Ga₂MnS₂Se₂ (C2) / DFT-r2SCAN / lattice parameter a 7.830 Å / unit-cell edge length b 10.54 Å / c 5.526 Å
Al₄InP₄As (Imm2) / DFT-r2SCAN / lattice parameter a 3.952 Å / unit-cell edge length b 3.962 Å / c 28.04 Å
BiSb₃Se₄Te₂ (Cm) / HSE06+D3 / lattice parameter a 20.24 Å / unit-cell edge length b 4.109 Å / c 7.172 Å / D_calc 6.425 g/cm³ / average nearest-neighbor distance 2.798 Å / lattice parameter β (conventional cell) 96.91 °
sphalerite (ZnS), silicon-for-sulfur substitution (Si_S), 1 of 16 replaced / DFT-r2SCAN / lattice parameter a 5.408 Å / mean dopant–neighbour distance over the 4 closest atoms 2.400 Å / volumetric strain based on volume per atom 1.056 %
CoFrF₃ (P6₃/mmc) / DFT-r2SCAN / lattice parameter a 6.369 Å / c 5.348 Å
Ta3Mo3CN3 (P4mm), V substituting for Mo (next to 2 N), 1 in 12 / DFT-r2SCAN / lattice parameter a 3.045 Å / c 12.58 Å / mean dopant–neighbour distance over the 2 closest atoms 2.112 Å / volumetric strain based on volume per atom -0.426 %
Zn₃Hg₂S₄Se (I-4m2) / DFT-HSE06 / lattice parameter a 3.997 Å / c 28.60 Å
Fe₄Sr₄O₁₁ (Cmmm), sulfur-for-oxygen substitution (S_O) (site 1 of 3), 1 of 22 replaced / DFT-r2SCAN (remark: not the ground state) / lattice parameter a 7.820 Å / unit-cell edge length b 11.00 Å / c 5.482 Å / mean dopant–neighbour distance over the 2 closest atoms 2.205 Å / volumetric strain based on volume per atom 2.871 %